DFT results

Formula, System, Theory, ¹⁷O Fermi contact term [MHz], Electron–nuclear dipolar coupling constant T for ¹⁷O (A∥ = A_iso + 2T) [MHz], ¹⁷O quadrupole coupling constant [MHz], η, net unpaired spin inside the atomic Voronoi polyhedron [electrons], s-orbital spin population in the atom's PAW sphere [electrons]
monoclinic HfO2, "interstitial Ag atom (Ag_i), charge +2, spin 1/2, about Ci symmetry, nucleus: O with 1 Ag at 2.07 Å and 3 Hf at 2.13 to 2.23 Å, 2.07 Å from the atom with the most spin, mean of 2 alike", HSE06, -31.3, -26.8, -4.40, 0.42, 0.153, 0.005